Computed values

| formula | symmetry | method | DOS within ~0.2 eV of EF [states/eV per atom] | spin polarisation in the vicinity of the Fermi level [%] | maximum local spin moment [μB] |
|---|---|---|---|---|---|
| Co₂Ga₂Ir₂NiZn | P4mm | DFT-PBEsol | 0.572 | -33.25 | 0.872 |